{"compound": "AlMg6LiO8", "space_group": "Fm-3m", "method": "r2SCAN+rVV10", "maximum acousto-optical figure of merit n⁶p²/(ρv³) for longitudinal sound waves [10⁻¹⁵ s³/kg]": 0.45, "max. Brillouin FOM (n⁷p²/ρv) [10⁻⁹ m² s/kg]": 0.9, "pressure coefficient of the mean refractive index [10⁻³ per GPa]": -1.17, "maximum stress-optic constant C [per TPa]": 2.64}
{"compound": "GaCsTe2", "space_group": "I4/mcm", "method": "r2SCAN+rVV10", "maximum acousto-optical figure of merit n⁶p²/(ρv³) for longitudinal sound waves [10⁻¹⁵ s³/kg]": 157.00, "max. Brillouin FOM (n⁷p²/ρv) [10⁻⁹ m² s/kg]": 1713, "pressure coefficient of the mean refractive index [10⁻³ per GPa]": 58.51, "maximum stress-optic constant C [per TPa]": 79.05}
{"compound": "TmKS2", "space_group": "R-3m", "method": "r2SCAN+rVV10", "maximum acousto-optical figure of merit n⁶p²/(ρv³) for longitudinal sound waves [10⁻¹⁵ s³/kg]": 5.68, "max. Brillouin FOM (n⁷p²/ρv) [10⁻⁹ m² s/kg]": 235, "pressure coefficient of the mean refractive index [10⁻³ per GPa]": 10.91, "maximum stress-optic constant C [per TPa]": 7.37}